Simulation summary

Formula & Space group & System & Method & Result & experiment \\
\hline
monoclinic Al2Te3 & Cc & - & HSE & theoretical band gap 2.14 eV & Al2Te3 (phase not stated): band gap 2.5 eV \\
monoclinic FeAsTe & P21/c & - & phonons at Γ and the response to a field (r2SCAN+rVV10) & static permittivity, as AMSET was given it 30.4; polar phonon's effective energy 39 meV & - \\
monoclinic LaPN2 & C2/c & - & r²SCAN & lattice thermal conductivity in its best direction at 300 K by the Boltzmann equation in r2SCAN 6.18 W/(m K) & - \\
LiTa3O8 & C2/c & (110) surface & r²SCAN & ionization potential 8.95 eV & - \\
orthorhombic MnMoN2 & Pbcm & (111) surface plane & r²SCAN & surface energy 2.39 J/m² & - \\
La2InSb4 & P-4m2 & - & r2SCAN+rVV10 & shear modulus 32 GPa; Young's modulus 80 GPa & - \\
tetragonal Mg2RhAg & P4/mmm & - & r²SCAN & density 6.61 g/cm³; energy above competing phases -2 meV/atom; cohesive energy 3.32 eV/atom; states at Fermi level 0.30 per eV per atom & - \\
monoclinic Cu2HgSnTe3S & Cm & - & r2SCAN+rVV10 & energy of formation -0.20 eV per atom & - \\